Calculated properties

Within r2SCAN, the (100) surface of CaZr3N4 in Pm-3m is found to have an E_surf of 1.25 J/m2.
an Y17Bi6InO36(11-1) slab in #1 was studied in r2SCAN, where its E_surf equals 1.05 J/m2.
Within PBEsol, a Ba2ZnTeO6(111) slab in #225 (remark: may be polar) is found to have an E_surf of 1.32 J/m2.
a Cu2HgGeTeS3(001) slab in #8 was studied in r2SCAN (remark: may be polar), where its E_surf equals 0.64 J/m2.